Ca2AgTeO6 (P1, #1), substitutional F impurity at the O site (F(O)) (site 4 of 6), 1 out of 18 / r²SCAN-L (remark: doubtful: it includes the strain energy of another functional's geometry) / substitution energy E_sub -1.91 eV
Sr3Al3SiGeNbO14 (P3) / r2SCAN meta-GGA / E_onset (α = 10 μm⁻¹) 4.529 eV / reflectance at 589 nm 8.821 % / refractive index at 589 nm 1.845 / k (589 nm) 0.000 / refractive index at 193 nm 1.952 / k (193 nm) 0.487
TaIrGe (P-43m) / DFT (PBEsol) / cell volume per atom 18.5 A^3/atom
Mg3Si2 (P4/mbm, #127), substitutional Ge impurity at the Si site (Ge(Si)), 1 out of 16 / WC / density of states N(E) averaged over approximately EF ± 0.4 eV 0.287 states/eV per atom
rock-salt ZrC (Fm-3m), Li substituting for Zr, 1 in 16 / HSE06 hybrid DFT / density of states N(E) averaged over approximately EF ± 0.4 eV 0.219 states/eV per atom
SnPtS3Se (C2/m, #12), substitutional Bi impurity at the Pt site (Bi(Pt)), 1 out of 8 / DFT (PBEsol) / substitution energy E_sub 1.10 eV
MgCd4Se5 (I-4, #82), (100) surface plane, 14.4 Å thick layer / HSE06 hybrid DFT / avg. NN distance rNN 2.558 Å / film thickness measured between the outermost atomic centers 14.03 Å / min. internuclear distance 2.442 Å
V5GaAl2 (I4/mmm), (100) surface, 5.5 Å film / r2SCAN meta-GGA / density of states N(E) averaged over approximately EF ± 0.2 eV 0.887 states/eV per atom
RbFeS2O8 (P-3, #147), neutral native S interstitial (S(i)), 36-atom supercell / r²SCAN-L (remark: not the ground state; doubtful) / theoretical widest DOS gap near the Fermi level EF 0.688 eV
InGa3TeSe2S (Pm, #6) / rev-vdW-DF2 / formation energy per atom -0.48 eV per atom
KNaWO2F4 (P4/nmm), N substituting for O (site 1 of 2), 12.5% N / r2SCAN meta-GGA / net spin magnetisation per cell 1 μB / maximum local spin moment 0.515 μB
Nb4C2SiGe (P-6m2), O substituting for C, 1 in 8 / DFT (PBEsol) / substitution energy E_sub -1.38 eV
Ra2SrPtO6 (Fm-3m, #225), (110) surface plane, 6.1 Å thick layer / DFT (PBEsol) / surface energy 0.88 J/m^2
Ni2Ge3O8 (C2/m), (100) surface, 14.1 Å film / HSE06 hybrid DFT / theoretical band gap Eg 4.03 eV
Pt16BiSb (C2/m, #12) / DFT (PBEsol) / formation energy per atom -0.04 eV per atom
KZnP (P6_3/mmc, #194), (11-20) surface plane, 10.1 Å thick layer / HSE06 hybrid DFT / theoretical band gap Eg 1.97 eV